Computed values

At the r2SCAN+rVV10 level, Cd(NH3)2Br2 (Cmm2, No. 35) shows a density of 3.49 g/cm³, a signed distance to the hull of all other phases (positive above) of -65 meV atom⁻¹ and an energy of cohesion of 3.17 eV per atom.